orthorhombic CaMg$_{2}$Ti$_{2}$O$_{7}$ (Cmc2$_{1}$) was studied in r²SCAN, where its absolute value of eQV_zz/h at the magnesium nucleus equals 6.69 MHz, its max. NQR freq. (Mg) equals 1.86 MHz, its V$_{zz}$(Ti) equals -2.02 ×10²¹ V/m², its Ti quadrupolar asymmetry parameter η$_{Q}$ equals 0.47, its absolute value of eQV_zz/h at the titanium nucleus equals 12.1 MHz and its max. NQR freq. (Ti) equals 2.53 MHz. Within r²SCAN+U, triclinic Sr$_{2}$FeTeO$_{6}$ (P-1) is found to have a 2p orbital population per O atom (occupied states) of 5.2 and a centre of gravity of the occupied O 2p states with respect to the top of the valence band of -3.82 eV. Within r²SCAN+rVV10, monoclinic VSbS$_{4}$ (C2/m) is found to have a shear modulus G of 26.5 GPa, a tensile modulus of 64.8 GPa, a Poisson's ratio of 0.22, a mass per unit volume of 3.94 g/cc, a bulk modulus under hydrostatic loading of 27.0 GPa and a universal anisotropy factor A$_{U}$ of 5.6. Within r²SCAN, orthorhombic VMnNiPt (Pmmm) is found to have a 3d orbital population per V atom (occupied states) of 3.9, a centroid of the occupied V 3d PDOS (E$_{F}$ = 0) of -2.13 eV, a 3d orbital population per Mn atom (occupied states) of 5.7, a centroid of the occupied Mn 3d PDOS (E$_{F}$ = 0) of -2.74 eV, a 3d orbital population per Ni atom (occupied states) of 8.8 and a centroid of the occupied Ni 3d PDOS (E$_{F}$ = 0) of -2.03 eV. Within r²SCAN, Sr6RhAu2N (P21/c) is found to have a formation energy per atom of -0.52 eV atom⁻¹. Within r²SCAN, tetragonal NiRh$_{2}$Pt (I-4m2) is found to have a ⟨ε$_{2}$^inter⟩ (800–2500 nm) of 87. Within r²SCAN+rVV10, Cs3AgO2 (Pnnm) is found to have an energy separation ΔE to the next valence band of 0.00 eV. monoclinic Cu$_{2}$Mg(PO$_{4}$)$_{2}$ (C2) was studied in r²SCAN, where its spacing between the uppermost valence band and the next one of like spin equals 0.06 eV.